Task: estimate the r²SCAN with semicore states result for a Zn atom (bonded to 4 O at 1.93 to 2.09 Å) in amorphous oxide of Ga and Zn in the atomic ratio 1:1 (sample 5, generated by quenching, no defect introduced) (remark: such values missed their lab check; a learned potential made the glass).
Answer: quadrupole coupling C_Q of ⁶⁷Zn 21.9 MHz

Q: What does LAK on r²SCAN geometries give for a Zn atom (bonded to 4 O and 1 H; to 4 O without the defect; 2.20 Å from the defect) at an O vacancy holding two H (charge 0; as two H on metals; the missing O was bonded to 2 Ga and 1 Zn; nearest metals Ga at 1.7 Å, Zn at 2.6 Å, Ga at 2.6 Å, Ga at 3.1 Å and Ga at 3.1 Å) in a-InGaZnO (In:Ga:Zn = 1:2:1) (remark: such values missed their lab check; a learned potential made the glass; includes a lasting rearrangement of the glass; the sign means little, as η is near 1)?
A: The quadrupole coupling C_Q of ⁶⁷Zn is -34.0 MHz.